First-principles data

normal Si-O bond in the near-interface region of SiO2 on Si-strained Si0.5Ge0.5(001), 0.6 Å into the Si0.5Ge0.5 from interface 1, total charge 0, reaction: Si-O + HF → Si-F + H-O | r2SCAN+rVV10 (remark: one path at one site in one model; not checked against measurements) | energy of the reaction-path starting point relative to the neutral site and HF at infinite separation: -0.20 eV | E_TS relative to neutral site + HF(g): 0.82 eV | final-state energy relative to the isolated neutral site and gas-phase HF: 0.41 eV